formula & symmetry & system & functional & remark & E_form [eV] \\
\hline
hexagonal Sc₁₀Ga₃Bi₃ & P-62m & neutral Bi_{Ga}, 32-atom supercell, referenced to the pure elements & r2SCAN+SOC & doubtful: it includes the strain energy of another functional's geometry & -0.2 \\
orthorhombic LaPd₄Zn & Cmmm & neutral Laᵢ, 36-atom supercell, referenced to the pure elements & r2SCAN+SOC & doubtful: it includes the strain energy of another functional's geometry & 1.5 \\
tetragonal SrAg₂Si₂ & I4/mmm & neutral V_{Sr}, 25-atom supercell, referenced to the pure elements & rSCAN & doubtful: it includes the strain energy of another functional's geometry & 4.0 \\
monoclinic RhAu₂Bi₄ & C2/m & neutral Au_{Rh}, 28-atom supercell, referenced to the pure elements & PET-OMat-S (machine-learned potential) & - & 0.3 \\
tetragonal Ru₄Ir₄Co & I4/mmm & neutral Co_{Ru}, 27-atom supercell, referenced to the pure elements & PET-OMat-S (machine-learned potential) & - & 0.2 \\
monoclinic InGaAlAs₃ & C2 & neutral In_{Ga} (site 1 of 2), 36-atom supercell, referenced to the pure elements & HSE06 & doubtful: it includes the strain energy of another functional's geometry & 0.3 \\
Sr3Pd8Au & C2/m & neutral Sr-on-Pd antisite (7-fold site), 36-atom cell, from the pure elements & r2SCAN & - & 0.8 \\
Sr2Zn3SnGe4 & P-4m2 & neutral Sr-on-Zn antisite (4-fold site), 30-atom cell, from the pure elements & r2SCAN & - & 0.1 \\
trigonal Mg₃Y₃Ir₂Zn & P31m & neutral Znᵢ, 27-atom supercell, referenced to the pure elements & r2SCAN & - & 1.7 \\
monoclinic BaTiO₃ & Pm & neutral V_{Ba}, 30-atom supercell, referenced to the pure elements & r2SCAN & - & 9.9 \\
monoclinic AgS₂ & P2/c & neutral V_{S} (site 1 of 2), 24-atom simulation cell, Ag-rich chemical potentials & HSE06 & doubtful: it includes the strain energy of another functional's geometry & 1.2 \\
tetragonal Sr₂Pt₄AlGe₃ & P-4m2 & neutral V_{Ge} (5-fold site), 30-atom supercell, referenced to the pure elements & HSE06 & doubtful: it includes the strain energy of another functional's geometry & 1.7 \\
monoclinic TiNi₃Si₄ & Pm & neutral V_{Ti}, 32-atom supercell, referenced to the pure elements & HSE06 & doubtful: it includes the strain energy of another functional's geometry & 2.3 \\
tetragonal FrInO₂ & I-42d & neutral V_{In}, 32-atom supercell, referenced to the pure elements & PBEsol & - & 8.0 \\
cubic Ti₆PdAu & Pm-3 & neutral V_{Pd}, 32-atom supercell, referenced to the pure elements & HSE06 & doubtful: it includes the strain energy of another functional's geometry & 4.2 \\
hexagonal Zr₄AuSnC₂ & P-6m2 & neutral V_{Zr} (site 2 of 2), 32-atom supercell, referenced to the pure elements & SOGGA & doubtful: it includes the strain energy of another functional's geometry & 4.9 \\
rhombohedral AuInO₂ & R-3m & neutral Auᵢ, 28-atom supercell, referenced to the pure elements & vdW-DF-cx & doubtful: it includes the strain energy of another functional's geometry & 2.5 \\
orthorhombic HfTi₇N₄ & Imm2 & neutral V_{N} (site 3 of 3), 36-atom supercell, referenced to the pure elements & mBEEF & doubtful: it includes the strain energy of another functional's geometry & 4.3 \\
Fe2AlGe & Pm-3m & neutral He interstitial, 32-atom cell, from the pure elements & PBEsol & - & 4.5 \\
Na2AgSbCl6 & R3 & neutral O interstitial, 40-atom cell, from the pure elements & r2SCAN & - & 0.9 \\
BaSr2ZnF8 & P2/m & neutral Sr vacancy, 36-atom cell, from the pure elements & MS0 & doubtful: it includes the strain energy of another functional's geometry & 12.5 \\
orthorhombic ZrVNi & Amm2 & neutral Vac_{Zr} (next to 5 Ni, 7 V and 4 Zr), 36-atom supercell, referenced to the pure elements & PET-OMat-S (machine-learned potential) & - & 3.1 \\
orthorhombic Sr₅Pd₂Sn & Fmmm & neutral Sn_{Pd}, 32-atom supercell, referenced to the pure elements & PET-MAD-S 1.6 (machine-learned potential) & - & -0.3 \\
Fe2CoNi3 & Cmmm & neutral C interstitial, 36-atom cell, from the pure elements & PET-OMat-S (machine-learned potential) & - & 0.8 \\
monoclinic GeSi₅ & P2/c & neutral Si_{Ge}, 48-atom simulation cell, Ge-rich chemical potentials & PET-OMat-S (machine-learned potential) & - & -0.1 \\
CdZn3Te4 & P-4m2 & neutral Zn vacancy (site 1 of 2), 32-atom cell, from the pure elements & r2SCAN+D3(BJ)-ATM+SOC & doubtful: it includes the strain energy of another functional's geometry & 2.5 \\
Y4Co3Zn & Pmm2 & neutral Y vacancy (next to 5 Co and 2 Zn), 32-atom cell, from the pure elements & PBEsol & doubtful: it relaxed to a cell whose proportions differ from the given one's by over 8% & 3.0 \\
InAsS₃ & - & neutral V_{S} (next to 1 As and 2 In) in a sheet, 20-atom supercell, referenced to the pure elements & PBEsol+D3(BJ) & doubtful: it includes the strain energy of another functional's geometry & 2.1 \\
Mg3HgZn2Te6 & P3m1 & neutral Mg-on-Te antisite (site 4 of 6), 36-atom cell, from the pure elements & r2SCAN & doubtful & 5.6 \\
tetragonal Zr₂TiC₃ & I4/mmm & neutral V_{Ti}, 30-atom supercell, referenced to the pure elements & PBEsol & - & 8.8 \\
monoclinic Ta₂WV₃C₆ & C2/m & neutral Ta_{V} (site 2 of 2), 24-atom supercell, referenced to the pure elements & rev-vdW-DF2 & doubtful: it includes the strain energy of another functional's geometry & -0.2 \\
Cr2RhN & P-6m2 & neutral N vacancy, 36-atom cell, from the pure elements & SOGGA & doubtful: it includes the strain energy of another functional's geometry & 3.2 \\